{"compound": "Sr6IrPd", "space_group": "C2/m, No. 12", "method": "r²SCAN+rVV10", "N(EF) including spin-orbit coupling [per eV per atom]": 0.56}
{"compound": "chalcopyrite copper aluminum sulfide", "space_group": "I-42d, No. 122", "system": "Si dopant on an Al site", "method": "DD-RSH-CAM", "transition level (1+/1−) above Ev [eV]": 3.03, "transition level (1+/1−) below Ec [eV]": 0.91}
{"compound": "SrIn2Se4", "space_group": "Fddd, No. 70", "system": "antisite Se on the In sublattice, 32h position, fractional coordinates 0.09, 0.0, 0.95, optimal growth conditions for forming this defect", "method": "r²SCAN+rVV10 with HSE06 band edges", "remark": "further charges may be stable", "E_form (EF at midgap) [eV]": 1.33}
{"compound": "LTO La2NiO4", "system": "(110) face, terminated by half a plane of Ni, with La beneath, from the bulk band edges", "method": "HSE06", "electron affinity [eV]": 0.25}